Computed values

- AlSb in No. 216: an independent-particle absorption spectrum (r2SCAN+rVV10, shifted to HSE06's gap) maximum theoretical power conversion efficiency (PCE) of a solar absorber layer 100 nm thick 6.4 %, double refraction for 589 nm light 0.000, refractive index at a wavelength of 589 nm 3.69, theoretical blueshift of the optical absorption onset from the electronic band gap 0.61 eV; vs observed: refractive index = 3.4 (zincblende, at 785 nm)